## BaMnO3 (P63mc), spins alternating (10-10) planes
PBEsol results
magnetization M: 0.0 μB/atom